DFT results

ZrTa₂TiSi₄ (Pmmm, #47); GGA-PBEsol; longest Ta–neighbour distance in the first coordination sphere 3.025 Å
yttrium tantalate (P2₁, #4), +0.5% biaxial strain in the (010) plane; GGA-PBE; longest Ta–neighbour distance in the first coordination sphere 2.191 Å; strain perpendicular to the (010) plane -0.356 %